r2SCAN gives phosphorus oxynitride(01-12) surface in No. 155 a surface energy of 1.19 J/m². r2SCAN predicts that the (001) surface of Ti5C4O in I4/m has a surface energy of 1.65 J/m². r2SCAN+rVV10 gives CsCdTe2(212) surface in No. 14 (remark: perhaps lowered by a distortion) a surface energy of 0.18 J/m². PBEsol gives Zr3PtAl2N(100) surface in No. 227 a surface energy of 2.35 J/m². r2SCAN predicts that the (331) surface of LiPdAg6 in Fm-3m has a surface energy of 1.07 J/m². r2SCAN gives CoZn(101) surface in No. 123 a surface energy of 1.59 J/m². r2SCAN predicts that ZnAl2GeSb4(114) surface in No. 121 has a surface energy of 0.68 J/m². r2SCAN predicts that β-silver orthovanadate(101) surface has a surface energy of 0.45 J/m². r2SCAN predicts that CuScS2(011) surface in No. 62 has a surface energy of 0.57 J/m². r2SCAN predicts that ScZrTa2N4(01-11) surface in No. 164 has a surface energy of 2.08 J/m². r2SCAN predicts that LiMg2AuAs2(111) surface in No. 122 has a surface energy of 0.56 J/m². r2SCAN+rVV10 gives TlNbI6(20-25) surface in No. 146 a surface energy of 0.18 J/m². r2SCAN+rVV10 predicts that the (110) surface of Li3SnGe2 in I41/a has a surface energy of 0.66 J/m². r2SCAN predicts that Mg2ZnO3(010) surface in No. 71 has a surface energy of 1.01 J/m². r2SCAN gives the (101) surface of Ba4BiNSe in I4mm (remark: may be polar) a surface energy of 0.46 J/m². r2SCAN+rVV10 predicts that the (10-1) surface of Bi4As3Te in Pm has a surface energy of 0.39 J/m². r2SCAN+rVV10 gives the (11-23) surface of LiVO3 in R3c (remark: may be polar) a surface energy of 0.99 J/m². PBEsol predicts that the (10-12) surface of Y2InZrN2 in P63/mmc has a surface energy of 1.35 J/m². r2SCAN gives NiSc6N4(001) surface in No. 139 (non-spin-polarized) a surface energy of 1.33 J/m². r2SCAN gives the (111) surface of CuS in F-43m a surface energy of 0.59 J/m². PBEsol gives Sr6Ge3N4(100) surface in No. 68 a surface energy of 0.37 J/m². r2SCAN gives AgScS2(211) surface in No. 141 a surface energy of 0.50 J/m². r2SCAN predicts that the (010) surface of B3O2F5 in Cc (another cut) has a surface energy of 0.07 J/m². r2SCAN+rVV10 gives Sn3As4(100) surface in No. 121 a surface energy of 0.69 J/m². r2SCAN+rVV10 predicts that the (11-20) surface of (S6)(As4O6) in R-3m has a surface energy of 0.17 J/m². PBEsol predicts that NaTlS(011) surface in No. 62 has a surface energy of 0.25 J/m². r2SCAN predicts that Hg2CdS3(10-1) surface in No. 5 has a surface energy of 0.30 J/m². r2SCAN gives Ba5Pd4S(010) surface in No. 71 a surface energy of 0.35 J/m². r2SCAN predicts that the (201) surface of La3Ti2Ge4N11 in P4 (remark: may be polar) has a surface energy of 1.57 J/m². r2SCAN+rVV10 gives CdScTe(001) surface in No. 129 a surface energy of 0.47 J/m². r2SCAN gives Ga2GeS(103) surface in No. 122 a surface energy of 0.77 J/m². r2SCAN+rVV10 predicts that oxygen monofluoride(11-1) surface in No. 5 (remark: may be polar) has a surface energy of 0.18 J/m².